Calculated properties

| formula | space group | functional | atomic volume [Å^3/atom] |
|---|---|---|---|
| Zn4CdMgTe6 | P3m1, no. 156 | PBEsol | 30 |
| CuCoFe2B4 | Imm2, no. 44 | PBEsol | 8 |